Simulation summary

[HSE06] pyrochlore Hg2Ta2O7: average volume per atom = 13.1 Å^3/atom
[PBEsol] orthorhombic BiCd2O2(AsO4) (space group No. 36): magnetic moment per atom = 0.00 μB/atom
[the study of a defect in DD-RSH-CAM (with r²SCAN's lattice and size correction)] Dy2O3 (space group P-3m1), interstitial O (remark: 4f levels left out): donor ionisation energy E_C − E_D calculated with DD-RSH-CAM = 5.95 eV, E_A − E_VBM of the defect (DD-RSH-CAM) = 3.57 eV, deepest defect level from the nearest band edge (DD-RSH-CAM) = 3.35 eV
[r2SCAN] monoclinic TaAu5 (space group No. 12): G = 26 GPa, Young's modulus E = 74 GPa
[PBEsol] (107)-oriented tetragonal La2InO2 surface (space group No. 139): WF = 2.95 eV
[r2SCAN] BiCd3O6 (space group R-3): bulk modulus B = 113 GPa
[PBEsol] (112)-oriented orthorhombic Sc3Te surface (space group No. 63): surface energy σ = 1.14 J/m²
[r2SCAN] (211)-oriented cubic Tb4Rh7As6 surface (space group No. 229): WF = 3.68 eV